DFT results

When amorphous Zr42Al30Hf28 oxynitride with 10% N is calculated with DFT-r2SCAN (remark: a learned potential made the glass), the dielectric constant κ (static) is 20.542.
When amorphous Hf77Ti12Si11 oxide is calculated with DFT-r2SCAN (remark: a learned potential made the glass), the dielectric constant κ (static) is 17.569.